the reaction AlH(N(CH3)3)* → Al(N(CH3)3)* + H* on Al/Ir-terminated IrAl(110) by harmonic transition-state theory on rev-vdW-DF2 (remark: this method missed its lab check on barriers; a bond is so stretched that an adsorbate may be little more than its pieces) -> log10(kf/s⁻¹) at 200 °C 12.7, log10(kf/s⁻¹) at 300 °C 12.8, log10(kf/s⁻¹) at 400 °C 12.9